{"compound": "SrTiO3", "space_group": "R-3, No. 148", "system": "(10-11) facet, d_slab = 13.3 Å", "lab value": "bulk SrTiO3 (Pm-3m): band gap 3.2 eV (bulk)", "method": "PBEsol+U", "computed band gap [eV]": 4.08}
{"compound": "EuBi2O4Cl", "space_group": "P4/mmm", "system": "Se substituting for Cl, 1 in 4", "method": "r2SCAN", "near-Fermi-level density of states (DOS, window half-width ≈ 0.4 eV) [states/eV per atom]": 0.359, "degree of spin polarisation around EF [%]": 76.90, "total magnetic moment per cell [μ_B]": 23.01, "largest single-site spin moment (m_max) [μ_B]": 5.860}
{"compound": "C15 ScIr2", "system": "point defect Y_Sc, 1 of 8 replaced", "method": "MS2", "remark": "doubtful: it includes the strain energy of another functional's geometry", "substitutional energy [eV]": -0.09}
{"compound": "ScPd2Sn", "space_group": "P63/mmc", "system": "(10-10) surface, 3.9 Å film", "method": "r2SCAN+SOC", "remark": "doubtful: it includes the strain energy of another functional's geometry", "surface energy γ [J m-2]": 1.63}
{"compound": "GaAl2N2P", "space_group": "P1", "system": "neutral Al vacancy (site 2 of 4), 24-atom cell", "method": "PBEsol", "remark": "doubtful", "total magnetic moment per cell [μ_B]": 0.500, "largest single-site spin moment (m_max) [μ_B]": 0.214}
{"compound": "Co2B2O5", "space_group": "P-1, No. 2", "system": "point defect N_O (site 5 of 5), 1 of 20 replaced", "method": "r2SCAN+rVV10", "remark": "doubtful", "computed largest Eg near the Fermi energy [eV]": 0.560}
{"compound": "Y4Sc3", "space_group": "I4/mmm, No. 139", "system": "(101) facet, d_slab = 3.4 Å", "method": "PET-OMat-S (machine-learned potential)", "surface energy γ [J m-2]": 1.06}
{"compound": "alpha-SnO", "space_group": "P4/nmm, No. 129", "system": "point defect Ag_Sn, 1 of 16 replaced", "method": "HSE06", "near-Fermi-level density of states (DOS, window half-width ≈ 0.4 eV) [states/eV per atom]": 0.085}
{"compound": "Al6NAsSb4", "space_group": "C2", "system": "neutral N interstitial, 36-atom cell, from the pure elements", "method": "r2SCAN+D3(BJ)-ATM+SOC", "remark": "doubtful: it includes the strain energy of another functional's geometry", "formation energy E_f [eV]": -0.74}
{"compound": "MgGa6Al", "space_group": "P4/mmm, No. 123", "method": "r2SCAN-L", "remark": "doubtful: it includes the strain energy of another functional's geometry", "formation enthalpy [eV per atom]": 0.07}
{"compound": "Nb3VMo2Si4", "space_group": "Amm2, No. 38", "method": "r2SCAN", "near-Fermi-level density of states (DOS, window half-width ≈ 0.4 eV) [states/eV per atom]": 0.625, "ΔH_mix relative to Nb2MoSi2 (P4/mbm) and V2MoSi2 (P4/mbm) [meV atom⁻¹]": 14.05}
{"compound": "PdZrSb2", "space_group": "P4/nmm, No. 129", "method": "PET-OMAD-S (machine-learned potential)", "elastic stiffness constant C44 [GPa]": 47.10, "Poisson's ratio (Hill)": 0.342, "polycrystalline longitudinal sound velocity [km s⁻¹]": 4.174, "polycrystalline shear wave velocity [km s⁻¹]": 2.044, "Debye temperature derived from elastic moduli [K]": 249.7}
{"compound": "BaNb4O6", "space_group": "P4/mmm", "system": "H substituting for O (6-fold site), 1 in 24", "method": "r2SCAN", "near-Fermi-level density of states (DOS, window half-width ≈ 0.4 eV) [states/eV per atom]": 0.222}
{"compound": "Ta2O5", "space_group": "C2/m, No. 12", "lab value": "Ta2O5 (phase not stated): band gap 3.85 eV (crystalline)", "method": "HSE06", "computed band gap [eV]": 4.73}
{"compound": "La5CoSn", "space_group": "P4/mmm, No. 123", "system": "point defect Sn_Co[0], periodic cell with 28 atoms", "method": "BEEF-vdW", "near-Fermi-level density of states (DOS, window half-width ≈ 0.4 eV) [states/eV per atom]": 1.161}
{"compound": "W2Rh3Zn", "space_group": "P4/mmm", "system": "neutral Zn vacancy, 24-atom cell", "method": "SOGGA", "near-Fermi-level density of states (DOS, window half-width ≈ 0.4 eV) [states/eV per atom]": 0.699}
{"compound": "OsAl", "space_group": "Pm-3m", "system": "(110) surface, 6.4 Å film", "method": "r2SCAN", "mean nearest-neighbor separation [Å]": 2.571, "slab thickness between the outermost nuclei [Å]": 4.304, "min. internuclear distance [Å]": 2.545}
{"compound": "Sc4FeTe", "space_group": "C2/c, No. 15", "system": "(001) facet, d_slab = 10.1 Å", "method": "HSE06", "remark": "doubtful: it includes the strain energy of another functional's geometry", "surface energy γ [J m-2]": 1.34}
{"compound": "K2TlBr3", "space_group": "Immm, No. 71", "method": "HSE12", "computed band gap [eV]": 4.82}
{"compound": "RbHg2F5", "space_group": "Immm, No. 71", "system": "point defect V_Rb[0], supercell size: 32 atoms, reference: pure elements", "method": "BEEF-vdW", "remark": "doubtful: it includes the strain energy of another functional's geometry", "formation energy E_f [eV]": 5.82}
{"compound": "NiSiSe", "space_group": "Pca2_1, No. 29", "method": "LDA", "computed minimum direct energy gap [eV]": 0.491}
{"compound": "Sn2MnTe4", "space_group": "C2/m", "system": "(100) surface, 13.5 Å film", "method": "r2SCAN", "remark": "doubtful: it includes the strain energy of another functional's geometry", "surface energy γ [J m-2]": 0.23}
{"compound": "In3Ga3P5As", "space_group": "Pm, No. 6", "system": "point defect V_P[0] (site 3 of 5), periodic cell with 24 atoms", "method": "r2SCAN", "mean outward displacement of first-shell atoms from the defect site [Å]": -0.079, "largest displacement of a host atom [Å]": 0.626}
{"compound": "Zr6ZnBiSb", "space_group": "P-6, No. 174", "method": "PET-OMAD-S (machine-learned potential)", "polycrystalline shear wave velocity [km s⁻¹]": 2.479, "Debye temperature derived from elastic moduli [K]": 295.3}